{"compound": "tetragonal Y5OSe4", "space_group": "I4/m, No. 87", "method": "hybrid DFT (HSE06)", "theoretical band gap [eV]": 0.00}
{"compound": "trigonal Mo2SnSe4Te2", "space_group": "P3m1, No. 156", "method": "hybrid DFT (HSE06)", "theoretical band gap [eV]": 0.00}
{"compound": "rhombohedral Ti2W3Ta2", "space_group": "R-3m, No. 166", "method": "HSEsol+SOC", "theoretical band gap [eV]": 0.00}
{"compound": "monoclinic GaCuBeSe3", "space_group": "Cc, No. 9", "system": "-1% equibiaxial strain in (001)", "method": "PBE0", "theoretical band gap [eV]": 2.90}
{"compound": "monoclinic C14H12F4At2N2", "space_group": "P2_1/c, No. 14", "method": "r²SCAN+D3(BJ)", "theoretical band gap [eV]": 3.22}
{"compound": "hexagonal dihafnium sulfide", "space_group": "P6_3/mmc, No. 194", "system": "ε = -2.4% along [1-100], all other strain components zero", "method": "SCAN+rVV10", "theoretical band gap [eV]": 0.00}
{"compound": "trigonal Ru3Cu5Ni4", "space_group": "P3m1, No. 156", "method": "HSE03", "theoretical band gap [eV]": 0.00}
{"compound": "Pb2SnZnTe4", "space_group": "P4/mmm", "method": "optB88-vdW", "theoretical band gap [eV]": 0.00}
{"compound": "tetragonal TiZr3O8", "space_group": "I-42m, No. 121", "system": "(001) in-plane biaxial strain of +1.6%, no out-of-plane cell relaxation", "method": "HLE17", "theoretical band gap [eV]": 3.36}
{"compound": "monoclinic Ta2Ge3", "space_group": "C2/m, No. 12", "method": "DFT-PBEsol", "theoretical band gap [eV]": 0.00}
{"compound": "cubic InCr4Mo", "space_group": "F-43m, No. 216", "method": "optPBE-vdW", "theoretical band gap [eV]": 0.00}
{"compound": "tetragonal SnCu", "space_group": "I4/mmm, No. 139", "method": "BEEF-vdW", "theoretical band gap [eV]": 0.00}